Simulation summary

Formula	Symmetry	Method	Shear modulus [GPa]	Modulus of elasticity [GPa]	Poisson's ratio (μ)	ρ_calc [g/cm^3]	Bulk modulus of elasticity [GPa]	Universal elastic anisotropy index
C15H14BrNO4	P1	r2SCAN+rVV10	6.7	17.1	0.28	1.78	12.5	1.9
GeSbSe	Pnna	r2SCAN+rVV10	12.0	30.9	0.29	5.10	20.0	3.0
K2BaTa2O7	I4/mmm	DFT (r2SCAN)	59.7	152	0.27	6.48	103	1.9
Sr2CdAs2	Cmc21	r2SCAN+rVV10	27.6	68.7	0.25	5.10	43.7	0.52
CaCoRuC2	I-4m2	DFT (r2SCAN)	49.3	132	0.33	5.80	124	9.9
Ta2MoZn	P4/mmm	DFT (r2SCAN)	96.8	250	0.29	13.3	200	0.07
CuAl2AsSe2	I-4m2	DFT (r2SCAN)	34.7	89.9	0.30	4.40	73.2	0.64
TiV2B6	P6/mmm	DFT (r2SCAN)	261	599	0.15	4.95	280	0.13